Computed values

r2SCAN meta-GGA gives Ta$_{5}$Nb$_{6}$Mo in #65 a N(E$_{F}$) of 1.24 per eV per atom.
r2SCAN meta-GGA gives CsPuSnF6 in P1 a size of the spin moment per plutonium atom with spin-orbit interaction included of 4.18 μ_B and a total spin moment (SOC included) of 4.86 μB per formula unit.